{"compound": "MoClF5 + HCl → MoCl2F4 + HF TS (protolysis, gas phase)", "system": "on the S = 0 spin surface", "method": "ωB97X-D3(BJ)", "Mo···F separation in the bond undergoing cleavage [Å]": 2.07, "Mayer bond order of the scissile molybdenum–fluorine bond": 0.53, "H···Cl separation in the bond undergoing cleavage [Å]": 1.46, "Mayer bond order of the scissile hydrogen–chlorine bond": 0.59, "Mo···Cl separation in the nascent bond [Å]": 2.68, "Mayer bond order of the incipient Mo···Cl bond": 0.64}